Calculated properties

ThRu3B2 [P6/mmm] | r2SCAN meta-GGA | Drude plasma energy ħΩ_p 4.32 eV | v<sub>F</sub>,rms 3.80 ×10⁵ m/s | ρλ 11.8 ×10⁻¹⁶ Ω m² | smallest intraband plasma frequency 3.67 eV | ħω_p (max) 5.39 eV | resistivity–mean free path product along the best axis 8.19 ×10⁻¹⁶ Ω m²